Computed values

crystal	space group	case	experiment	method	remark	result
triclinic PtSbSiS4Br3	P-1, triclinic	B_Si	-	the study of a defect (r2SCAN+rVV10, against HSE06's band edges)	-	formation energy of the defect with the Fermi level at mid-gap, under growth conditions that favour it 1.86 eV
calcite-type InBO3	R-3c	-	-	r²SCAN	-	mass density 5.50 g/cc; ΔE vs. competing phases -90 meV atom⁻¹; atomisation energy per atom 5.71 eV atom⁻¹
rhombohedral In2Ti4N5 (indium titanium nitride)	R-3m, rhombohedral	Vac_In[0], indium chemical potential at its upper limit	-	r²SCAN	-	ΔEf 0.5 eV
orthorhombic titanium sesquioxide	Immm, orthorhombic	-	Ti2O3 (corundum, R-3c): density = 4486 kg/m³ (calculated density)	r2SCAN+U	-	mass density 4.23 g/cc; ΔE vs. competing phases -40 meV atom⁻¹
(001) tetragonal intermetallic Ti2Ag2Al surface	I4/mmm, tetragonal	-	-	r²SCAN	-	surface energy γ 1.0 J m-2
orthorhombic intermetallic Y5Pt2In4	Pbam, orthorhombic	-	-	r²SCAN	-	net magnetic moment μ 0.0 Bohr magnetons per atom
triclinic uranyl sulphate	P-1, triclinic	-	-	r2SCAN+rVV10	-	shear modulus of elasticity 19 GPa; Young's modulus E 47 GPa
monoclinic MgZnBeTe3 (magnesium zinc beryllium telluride)	Cc, monoclinic	(010) face	-	r2SCAN+rVV10	-	surface energy γ 0.4 J m-2
cubic Ba2CoUO6 (barium cobalt uranium oxide)	Fm-3m, cubic	-	-	r2SCAN+U	-	net magnetic moment μ 0.0 Bohr magnetons per atom
tetragonal Mg12Sb3AsN4	P4/mmm, tetragonal	-	-	r2SCAN+rVV10	-	formation energy -0.8 eV atom⁻¹
monoclinic Y4Al2C5 (yttrium aluminum carbide)	P2/m, monoclinic	He_i	-	r²SCAN	in a cell of 44 atoms	E_bind (single He interstitial) -0.80 eV; excess volume of the cell with one added He atom over the pristine cell 1.2 Å³
monoclinic K2ZrSnTe4 (potassium zirconium tin telluride)	P2/c, monoclinic	-	-	r²SCAN	-	r2SCAN-calculated ε_inf 10.52